First-principles data

| formula | system | functional | remark | reactive adsorption energy from the gas (negative if exothermic) [eV] |
|---|---|---|---|---|
| phenol adsorbed on bare monoclinic ZrO2(-111) | coverage 0.75 per nm², reacted: split into C6H5O (on Zr) and H (on O), 1 O-H bond opened | HSE06-D3//r²SCAN+rVV10 | other products may be lower | -2.30 |
| HCOOH on a GaN(0001) slab with NH2 on three out of four top Ga atoms and NH3 on the others | coverage 0.95 per nm², reacted: split into CHO2 (unbound) and H (on N), 1 O-H bond opened | ωB97M-V//r²SCAN+rVV10 | not checked against measurements; the slab has an unscreened polarization field; other products may be lower | -0.74 |
| ZrCp(NMe2)3 adsorbed on hydroxylated monoclinic HfO2(001), with 7.6 bridging OH per nm² | coverage 0.95 per nm², reacted: ZrC11H24N3 (with H from the surface, on Hf and O), 3 Zr-C bonds opened | rev-vdW-DF2//r²SCAN+rVV10 | not checked against measurements; other products may be lower | -1.55 |
| MoOCl4/Ge(100) adsorption system, bare p(2×2) substrate with buckled dimers | coverage 0.78 per nm², reacted: split into MoOCl3 (on Ge) and Cl (on Ge), 1 Mo-Cl bond opened | RPBE-D3//r²SCAN+rVV10 | the same calculation in r2SCAN+rVV10 missed its lab check; other products may be lower | -2.75 |
| Hf(NEtMe)4 adsorbed on hydroxylated bixbyite In2O3(111), with 3.4 bridging OH per nm² | coverage 0.56 per nm², reacted: HfC12H33N4 (with H from the surface, on O) | r²SCAN+rVV10 | not checked against measurements; other products may be lower | -2.21 |